Calculated properties

crystal; symmetry; system; functional; remark; result
wurtzite aluminum nitride; -; calcium-magnesium pair (Ca_{Al}–Mg_{Al}), charge -1, spin 1/2, about Cs symmetry, nucleus: N with 2 Al at 1.86 Å, 1 Mg at 2.08 Å and 1 Ca at 2.19 Å, with the most spin; r2SCAN on HSE06 geometries; -; "quadrupolar coupling constant CQ for nitrogen-14 5.17 MHz; atomic spin population (Voronoi partitioning) 0.725 electrons"
sinoite (disilicon dinitride oxide); -; bismuth replacing silicon, charge -2, spin 1/2, about C1 symmetry, nucleus: N with 2 Si at 1.64 Å, 2.65 Å from the atom with the most spin; HSE06 hybrid DFT; "this charge is never the stable one; the sign means little, as η is near 1"; "quadrupolar coupling constant CQ for nitrogen-14 -1.10 MHz; EFG asymmetry (Vxx − Vyy)/Vzz 0.94"
β-Si3N4; P63/m; Se on N's site, charge +2, spin 1/2, on the N site with 3 Si at a mean 1.73 Å, about C3h symmetry, nucleus: N with 3 Si at 1.78 Å, 2.75 Å from the atom with the most spin, mean of 2 alike; r2SCAN on HSE06 geometries; -; "quadrupolar coupling constant CQ for nitrogen-14 -0.98 MHz; atomic spin population (Voronoi partitioning) 0.189 electrons"
cubic Y2O3; Ia-3; N on O's site next to a vacancy of Y, charge -3, spin 1/2, on the Y site with 6 O at a mean 2.28 Å, about C1 symmetry, nucleus: N with 3 Y at 2.22 to 2.31 Å, part of the defect and with the most spin; r2SCAN on HSE06 geometries; -; "quadrupolar coupling constant CQ for nitrogen-14 6.71 MHz; atomic spin population (Voronoi partitioning) 0.895 electrons"
h-BN; P63/mmc; C on B's site next to Mg on B's site, at the measured lattice, charge +1, spin 1/2, about C1 symmetry, nucleus: N with 3 B at 1.44 to 1.45 Å, 2.41 Å from the atom with the most spin; r2SCAN on HSE06 geometries; -; "quadrupolar coupling constant CQ for nitrogen-14 0.21 MHz; atomic spin population (Voronoi partitioning) 0.038 electrons"
ZrSiO4 (zirconium silicate); I41/amd, #141; nitrogen replacing oxygen, charge +3, spin 1, about C1 symmetry, nucleus: N with 1 O at 1.29 Å and 2 Zr at 2.54 to 2.89 Å, part of the defect and with the most spin; r2SCAN on HSE06 geometries; "this charge is never the stable one; a lower, rearranged state exists"; "quadrupolar coupling constant CQ for nitrogen-14 2.66 MHz; atomic spin population (Voronoi partitioning) 1.477 electrons"
α-Al2O3; R-3c; Mg on Al's site next to N on O's site, charge 0, spin 1, about C1 symmetry, nucleus: N with 3 Al at 1.91 to 2.25 Å and 1 Mg at 2.30 Å, part of the defect and with the most spin; r2SCAN on HSE06 geometries; -; "quadrupolar coupling constant CQ for nitrogen-14 -6.03 MHz; atomic spin population (Voronoi partitioning) 1.534 electrons"
beta-Ga2O3; C2/m; Ge on Ga's site next to N on O's site, charge +1, spin 1/2, on the Ga site with 4 O at a mean 1.84 Å and the O site with 3 Ga at a mean 1.87 Å, about C1 symmetry, nucleus: N with 1 Ge at 1.83 Å and 2 Ga at 1.91 to 2.01 Å, part of the defect and with the most spin; r2SCAN on HSE06 geometries; -; "quadrupolar coupling constant CQ for nitrogen-14 3.48 MHz; atomic spin population (Voronoi partitioning) 0.841 electrons"
baddeleyite (zirconia); -; gallium-nitrogen pair (Ga_{Zr}–N_{O}), charge +3, spin 1/2, on the O site with 3 Zr at a mean 2.09 Å, about C1 symmetry, nucleus: N with 2 O at 1.29 to 1.35 Å, 1 Ga at 1.94 Å and 1 Zr at 2.79 Å, part of the defect and with the most spin; r2SCAN on HSE06 geometries; -; "quadrupolar coupling constant CQ for nitrogen-14 4.50 MHz; atomic spin population (Voronoi partitioning) 0.518 electrons"
wurtzite gallium nitride; P63mc, #186; zinc-zinc pair (Zn_{Ga}–Zn_{Ga}), charge -1, spin 1/2, about Cs symmetry, nucleus: N with 3 Ga at 1.92 to 1.93 Å and 1 Zn at 2.02 Å, 3.21 Å from the atom with the most spin, mean of 2 alike; HSE06 hybrid DFT; the sign means little, as η is near 1; "quadrupolar coupling constant CQ for nitrogen-14 0.48 MHz; EFG asymmetry (Vxx − Vyy)/Vzz 0.91"
InGaZnO4 (IGZO); P2/m, #10; nitrogen-tungsten pair (N_{O}–W_{In}), Ga and Zn ordered in rows, charge +1, spin 1/2, on the In site with 6 O at a mean 2.19 Å and the O site with 1 Ga and 3 In at a mean 2.15 Å, about Cs symmetry, nucleus: N with 1 W at 1.80 Å, 1 Ga at 2.04 Å and 2 In at 2.37 Å, part of the defect, 1.8 Å from the atom with the most spin; r2SCAN on HSE06 geometries; sensitive to the k-mesh; "quadrupolar coupling constant CQ for nitrogen-14 -1.92 MHz; atomic spin population (Voronoi partitioning) -0.032 electrons"